At the r2SCAN+SOC level, tetragonal CeFN (P4/nmm) shows a valence-band spin-splitting energy of 0.00 meV, a valence-band spin-splitting constant of 0.00 eV Å, a spin-splitting energy ΔE (CB) of 0.00 meV and a SOC-induced spin-splitting parameter α (conduction band) of 0.00 eV Å. According to r2SCAN, LaNiCuGa (R3m) has a Vzz(La) of -8.32 ×10²¹ V/m², a La-site field-gradient asymmetry parameter of 0.00, a La quadrupolar coupling constant CQ (absolute value) of 41.4 MHz, a max. NQR freq. (La) of 8.88 MHz, a Vzz(Ni) of 7.33 ×10²¹ V/m² and a Ni-site field-gradient asymmetry parameter of 0.00. At the r2SCAN+rVV10 level, triclinic C8H16CuN8Ni (P-1) shows a Ni quadrupolar coupling constant CQ (absolute value) of 17.3 MHz and a max. NQR freq. (Ni) of 8.66 MHz. At the r2SCAN level, orthorhombic Ga3RhY4 (Pmm2) shows a 4p orbital population per Ga atom (occupied states) of 2.4 and a DOS-weighted average of E − EF over occupied Ga 4p states of -1.94 eV. According to r2SCAN+rVV10, monoclinic As4Sn2Sr3 (P21/c) has a Sn–As nearest-neighbor distance of 2.57 Å and a Sr–As nearest-neighbor distance of 3.12 Å. According to r2SCAN+rVV10, YAgUS4 (Imma) has a ΔEf of -1.6 eV atom⁻¹. According to r2SCAN, tetragonal NiPtSc2 (P4/mmm) has a 400–700 nm absorption cross section per volume of a sphere in water in the small-particle limit of 26 μm²/μm³ and a 700–1350 nm absorption cross section per volume of a sphere in water in the small-particle limit of 7.1 μm²/μm³. At the r2SCAN level, tetragonal Pt6RuZn (P4/mmm) shows an unscreened plasma energy of the conduction electrons of 5.36 eV, a lowest bare plasma energy over all polarisations of 4.74 eV, a localised surface plasmon Q factor (−ε1/ε2) for 633 nm light of 0.36, a solar absorptance αs (opaque) of 30 %, a light transmittance τv of a 10 nm layer of 13 % and a spectral width of the indefinite-permittivity range of 0.00 eV. According to r2SCAN, tetragonal NiPt3Sn4Sr2 (P-4m2) has a Sr-4d N(EF) per eV per Sr atom of 0.41, a Ni-3d N(EF) per eV per Ni atom of 0.68, a Pt-5d N(EF) per eV per Pt atom of 0.25, a Sn-5s N(EF) per eV per Sn atom of 0.042 and a Sn-5p N(EF) per eV per Sn atom of 0.44. At the r2SCAN+U+rVV10 level, monoclinic Cl8RbTl2W (P2/m) shows an average volume per atom of 30 Å^3/atom. At the r2SCAN level, hexagonal Al3Mg3PdSn2 (P-62m) shows a 4d orbital population per Pd atom (occupied states) of 9.4, a DOS-weighted average of E − EF over occupied Pd 4d states of -4.31 eV, a 3p orbital population per Al atom (occupied states) of 2.5, a DOS-weighted average of E − EF over occupied Al 3p states of -3.75 eV, a 5s orbital population per Sn atom (occupied states) of 1.5 and a DOS-weighted average of E − EF over occupied Sn 5s states of -7.77 eV. According to r2SCAN, rhombohedral CsF6K2Pu (R3) has a Pu–F nearest-neighbor distance of 2.29 Å, a K–F nearest-neighbor distance of 2.57 Å and a Cs–F nearest-neighbor distance of 2.89 Å. According to r2SCAN+rVV10, rhombohedral IrRbTe2 (R-3m) has a 4p orbital population per Rb atom (occupied states) of 6.0, a DOS-weighted average of E − E_VBM over occupied Rb 4p states of -12.26 eV, a 5d orbital population per Ir atom (occupied states) of 8.1, a DOS-weighted average of E − E_VBM over occupied Ir 5d states of -2.42 eV, a 5s orbital population per Te atom (occupied states) of 1.8 and a DOS-weighted average of E − E_VBM over occupied Te 5s states of -11.40 eV. According to r2SCAN, VMnRh6 (P4/mmm) has a largest sphere-integrated spin magnetic moment of 3.78 Bohr magnetons. According to r2SCAN, orthorhombic BaGa3Mg2 (Cmcm) has an average partial charge on barium by Bader partitioning of 1.19 e, an average partial charge on magnesium by Bader partitioning of 1.42 e and an average partial charge on gallium by Bader partitioning of -1.34 e. At the r2SCAN level, tetragonal B2IrRhY (I-4m2) shows a real part of the dielectric constant at a wavelength of 633 nm of 4.4 and an imaginary part of the dielectric constant at a wavelength of 633 nm of 14. According to r2SCAN+rVV10, PbIrBr6 (C2/m) has an average partial charge on lead by Bader partitioning of 1.21 e, an average partial charge on iridium by Bader partitioning of 0.77 e and an average partial charge on bromine by Bader partitioning of -0.33 e. At the r2SCAN level, Zr2CuGa2 (P4/mbm) shows an average volume per atom of 18 Å^3/atom. At the r2SCAN level, hexagonal CSc2Zn (P63/mmc) shows an interband contribution to ε2 at 0.5 eV of 41, an interband contribution to ε2 at 0.75 eV of 47, an interband contribution to ε2 at 1 eV of 36, an interband contribution to ε2 at 1.25 eV of 18, an interband contribution to ε2 at 1.5 eV of 9.9 and an interband contribution to ε2 at 2 eV of 11. According to r2SCAN+U+rVV10, monoclinic Cl6CrSc (C2) has a Vzz(Sc) of 0.71 ×10²¹ V/m², a Sc-site field-gradient asymmetry parameter of 0.29, a Sc quadrupolar coupling constant CQ (absolute value) of 3.80 MHz, a max. NQR freq. (Sc) of 0.808 MHz, a Vzz(Cr) of -0.28 ×10²¹ V/m² and a Cr-site field-gradient asymmetry parameter of 0.52. At the r2SCAN level, tetragonal BaLaPt2 (P4/mmm) shows a real part of the dielectric constant at a wavelength of 633 nm of 8.2 and an imaginary part of the dielectric constant at a wavelength of 633 nm of 21. According to r2SCAN, K3NaMo2O8 (C2/c) has an elastic stiffness C44 of 16.3 GPa, an elastic stiffness C55 of 13.1 GPa, an elastic stiffness C66 of 19.6 GPa, an elastic stiffness C15 of 3.2 GPa, an elastic stiffness C25 of 3.8 GPa and an elastic stiffness C35 of 4.8 GPa. At the r2SCAN level, FeV3S6 (P6322) shows an average volume per atom of 16 Å^3/atom. According to r2SCAN, monoclinic Ag3Cu2Zn4 (C2/m) has a Vzz(Cu) of 2.14 ×10²¹ V/m², a Cu-site field-gradient asymmetry parameter of 0.14, a Cu quadrupolar coupling constant CQ (absolute value) of 11.4 MHz and a max. NQR freq. (Cu) of 5.72 MHz.